Calculated properties

r2SCAN run on ScRu3Be2Al6 in P6/mmm, #191 finished: average volume per atom = 14 Å^3/atom
r2SCAN+rVV10 run on AcAs in Fm-3m, #225 finished: average volume per atom = 33 Å^3/atom
r2SCAN run on MgRu8Zn in P2/m, #10 finished: average volume per atom = 14 Å^3/atom
HSEsol run on Mg31BeSe31S in Cm, #8 finished: average volume per atom = 25 Å^3/atom
r2SCAN run on NaLaCo2O5 in P21/m, #11 finished: average volume per atom = 11 Å^3/atom
r2SCAN+rVV10 run on RbTh2P3 in P-3m1, #164 finished: average volume per atom = 30 Å^3/atom
r2SCAN run on Zn4PS2Br in I-4, #82 finished: average volume per atom = 21 Å^3/atom
r2SCAN run on Pb2TiO4 in P42/mbc, #135 finished: average volume per atom = 16 Å^3/atom
HSE06 run on Zr2SnO5 in Pca21, #29 finished: average volume per atom = 13 Å^3/atom
r2SCAN run on Co3RuAl4 in Im-3m, #229 finished: average volume per atom = 12 Å^3/atom
rev-vdW-DF2 run on Sb2AsI9Br6Cl18 in P-1, #2 finished: average volume per atom = 32 Å^3/atom
r2SCAN run on Ba12Br5F19 in P-62m, #189 finished: average volume per atom = 21 Å^3/atom
r2SCAN run on TlScW2O8 in C2/c finished: average volume per atom = 13 Å^3/atom
r2SCAN run on ThNbGe in P4/nmm, #129 finished: average volume per atom = 23 Å^3/atom
r2SCAN run on Sr14Cu13As14 in P-6, #174, non-spin-polarized finished: average volume per atom = 23 Å^3/atom
r2SCAN run on V5Ni2Ge in Pmm2, #25 finished: average volume per atom = 12 Å^3/atom